Computed values

rev-vdW-DF2 gives CH3O adsorbate on Ir(111) with a preadsorbed Me-amd density of 2.5 nm⁻² (1.61 nm² cell, Me-amd: N,N'-dimethylacetamidinate) (remark: this method missed its lab check on clean surfaces) a formation energy relative to CH4(g), H2O(g) and H2(g) of 1.09 eV.

ωB97X-D3(BJ) predicts that the vapor-phase oxidative addition (OA) step RhCl3 + SiHCl3 → RhH(SiCl3)Cl3 has a r(Si-H) for the reacting bond of reactant 2 of 1.47 Å, a Mayer bond order (MBO) of the reactive Si–H bond in the second reactant of 0.94 and a Hirshfeld partial charge on the Si atom of the second reactant of 0.35 e.